Computed values

With DFT (PBEsol), we obtain for the band of the bend of OH bonded to Si (mixed with the Si-O stretch of OH bonded to Si; the lower in wavenumber of 2 such; 4 modes per cell) at the reacting site before the step O-H* + SiMe3Cl → O-SiMe2Cl* + CH4 on α-cristobalite SiO2(101) with 4.9 single silanols per nm² (1.6 nm² cell) (remark: not checked against measurements; rough, from few k-points) a total in-plane IR intensity per cell (both components added) of 450 km/mol.
Calculations on the gas-phase ion-pair formation e⁻ + TaCl3(OMe) → TaCl2(OMe)⁺ + Cl⁻ + e⁻ with r²SCAN-D4//ωB97X-D3(BJ) (remark: not checked against measurements) yield a minimum energy thermochemically required for the reaction at 0 K of 7.61 eV.